Computed values

| Compound | Symmetry | Functional | Result |
|---|---|---|---|
| Br$_3$Cd$_2$Li$_3$MgTe$_3$ | Pmn2$_1$ | r2SCAN | magnetization M 0.00 Bohr magnetons per atom |
| Nd$_6$O$_7$Se$_2$ | P-3m1 | r2SCAN | bulk modulus B$_0$ 117 GPa |